Computed values

| Formula | System | Theory | Distance from Hg to the nearest O donor atom of the ligand [Å] | Maximum Hg–O distance to the ligand [Å] | Shortest Hg–O_w bond distance [Å] | Longest Hg–OH2 bond length [Å] |
|---|---|---|---|---|---|---|
| [Hg(NO3)2(H2O)4] species in an aqueous medium | distorted octahedral, singlet, ligand bound by 2 O; ligand, in any protonation state: nitrate | B3LYP-D4/C-PCM with no outer waters | 2.454 | 2.479 | 2.382 | 2.420 |